Computed values

When BaSr2CaTe4 [P2/m] is calculated with r2SCAN+rVV10, the first-order pressure coefficient of the electronic gap is -67.5 meV/GPa, the calculated derivative of the band gap with respect to ln V is 2.46 eV, the calculated aV (lowest direct gap) is 2.46 eV and the bulk modulus B is 36.4 GPa.

We ran r²SCAN on CaMg3 [P63/mmc] and found that its average volume per atom is 26.9 Å3/atom.

When Y2CoPd [P4/mmm] is calculated with r²SCAN, the bare intraband plasma frequency ħω_p is 4.93 eV, the lowest of the three principal unscreened plasma energies is 4.60 eV, the lowest plasmon excitation energy is 11.75 eV, the solar absorptance of an opaque sample is 47 %, the visible light transmittance of a 10 nm film is 30 % and the bandwidth of hyperbolic dispersion is 0.00 eV.

When SnV(PO4)2 [P2_1/m] is calculated with r2SCAN+U, the largest sphere-integrated spin magnetisation is 2.23 μB.